| Formula | Symmetry | Case | Theory | Average DOS within approximately ±0.2 eV of the Fermi level [states/eV per atom] |
|---|---|---|---|---|
| Ca6PdBi2 | P-62m | (10-10) surface, 14.5 Å film | r2SCAN | 0.530 |